Computed values

GGA-PBE run on K4Au7Ge2 (R-3m) finished: formation energy = -0.4 eV/atom